First-principles data

binary-encounter-Bethe (BEB) theory on Hartree-Fock orbitals with an ωB97M-V threshold run on gaseous La(NCO)3, name: tris(isocyanato)lanthanum (remark: not checked against measurements) finished: electron-impact ionisation rate coefficient for Maxwellian electrons at kT = 2 eV = 2.4e-16 m³/s, electron-impact ionisation rate coefficient for Maxwellian electrons at kT = 3 eV = 2.2e-15 m³/s, electron-impact ionisation rate coefficient for Maxwellian electrons at kT = 5 eV = 1.6e-14 m³/s, electron-impact ionisation rate coefficient for Maxwellian electrons at kT = 10 eV = 9.4e-14 m³/s
binary-encounter-Bethe (BEB) theory on G0W0 levels//ωB97X-D3(BJ) run on gaseous CoCl2(NH2), name: amidodichlorocobalt (remark: not checked against measurements) finished: electron-impact ionisation rate coefficient for Maxwellian electrons at kT = 2 eV = 2.4e-16 m³/s, electron-impact ionisation rate coefficient for Maxwellian electrons at kT = 3 eV = 2.2e-15 m³/s, electron-impact ionisation rate coefficient for Maxwellian electrons at kT = 5 eV = 1.5e-14 m³/s, electron-impact ionisation rate coefficient for Maxwellian electrons at kT = 10 eV = 8.1e-14 m³/s
binary-encounter-Bethe (BEB) theory on G0W0 levels//ωB97X-D3(BJ) run on gaseous Hf(OMe)4(py), name: tetramethoxo(pyridine)hafnium (remark: not checked against measurements) finished: electron-impact ionisation rate coefficient for Maxwellian electrons at kT = 2 eV = 1e-15 m³/s, electron-impact ionisation rate coefficient for Maxwellian electrons at kT = 3 eV = 8e-15 m³/s, electron-impact ionisation rate coefficient for Maxwellian electrons at kT = 5 eV = 5.1e-14 m³/s, electron-impact ionisation rate coefficient for Maxwellian electrons at kT = 10 eV = 2.6e-13 m³/s
binary-encounter-Bethe (BEB) theory on G0W0 levels//ωB97X-D3(BJ) run on gaseous IrBr4, name: iridium tetrabromide (remark: not checked against measurements; a ground state's spin is unsure) finished: electron-impact ionisation rate coefficient for Maxwellian electrons at kT = 2 eV = 8.7e-16 m³/s, electron-impact ionisation rate coefficient for Maxwellian electrons at kT = 3 eV = 6.7e-15 m³/s, electron-impact ionisation rate coefficient for Maxwellian electrons at kT = 5 eV = 4e-14 m³/s, electron-impact ionisation rate coefficient for Maxwellian electrons at kT = 10 eV = 1.9e-13 m³/s